DFT results

With DFT (PBEsol), we obtain for ScAgCr2O8 [I-4m2, #119] (at p = 8 GPa) an orientationally averaged effective hole mass (harmonic average) of 1.736 mₑ.

With DFT (PBEsol), we obtain for Au3NbS3Se [R3m, #160] an orientationally averaged effective hole mass (harmonic average) of 0.463 mₑ.

Calculations on Pb2Cd2S3Te [P4mm] with r2SCAN meta-GGA (remark: doubtful: the gap is so narrow that the bands may be inverted) yield an orientationally averaged effective hole mass (harmonic average) of 0.151 mₑ.

With DFT-LDA, we obtain for ordered Cd0.75Hg0.25S [Amm2, #38] an orientationally averaged effective hole mass (harmonic average) of 0.438 mₑ.

Calculations on SrTa2O6 [P-31m, #162] (biaxially strained by -1.2% in the (10-10) plane) with r2SCAN meta-GGA (remark: doubtful) yield an orientationally averaged effective hole mass (harmonic average) of 1.269 mₑ.

Calculations on Hg4P6N12O [I-43m, #217] with DFT-LDA yield an orientationally averaged effective hole mass (harmonic average) of 2.221 mₑ, an arithmetic mean of the Voigt and Reuss shear moduli of 48.00 GPa, a Hill-averaged Young's modulus of 132.2 GPa, a second-order elastic constant C11 of 232.0 GPa and a second-order elastic constant C12 of 153.2 GPa.

Calculations on Cs3TaO4 [I-42m, #121] with r2SCAN meta-GGA yield an orientationally averaged effective hole mass (harmonic average) of 2.655 mₑ.

Calculations on COS [R3m] (at 1.5 GPa) with r2SCAN-L yield an orientationally averaged effective hole mass (harmonic average) of 3.601 mₑ.

Calculations on Pb3Y2MoO9 [P-3m1, #164] with r2SCAN-L yield an orientationally averaged effective hole mass (harmonic average) of 1.923 mₑ.

Calculations on KNaPH [P3m1, #156] with AM05 yield an orientationally averaged effective hole mass (harmonic average) of 1.018 mₑ, an arithmetic mean of the Voigt and Reuss shear moduli of 8.61 GPa, a Hill-averaged Young's modulus of 22.10 GPa, a second-order elastic constant C11 of 43.06 GPa and a second-order elastic constant C12 of 17.95 GPa.

Calculations on Mg2AgAlS4 [Ama2, #40] with DFT-LDA yield an orientationally averaged effective hole mass (harmonic average) of 0.687 mₑ.

With r2SCAN+rVV10, we obtain for SiSe2 [Ibam, #72] (+1.5% [100] uniaxial strain, lateral dimensions fixed) an orientationally averaged effective hole mass (harmonic average) of 1.518 mₑ.

Calculations on C4H4GaI3N2 [P-1, #2] (biaxially strained by +1.6% in the (001) plane, cell otherwise fixed) with rVV10 (remark: doubtful) yield an orientationally averaged effective hole mass (harmonic average) of 1.760 mₑ.

Calculations on ordered Ca2Sn0.5Ge0.5Se3 [C2/m, #12] with r2SCAN meta-GGA (remark: doubtful) yield an orientationally averaged effective hole mass (harmonic average) of 0.351 mₑ.

Calculations on CsCl-type CsBr [Pm-3m] (-2.4% biaxial strain in the (110) plane, other dimensions held) with TPSS (remark: doubtful) yield an orientationally averaged effective hole mass (harmonic average) of 1.203 mₑ.

Calculations on HgGa2S2Se2 [P1, #1] with r2SCAN meta-GGA yield an orientationally averaged effective hole mass (harmonic average) of 0.389 mₑ, an arithmetic mean of the Voigt and Reuss shear moduli of 22.01 GPa, a Hill-averaged Young's modulus of 55.95 GPa, a Poisson's ratio (Hill) of 0.271 and an aggregate compressional wave velocity VP of 3.592 km/s.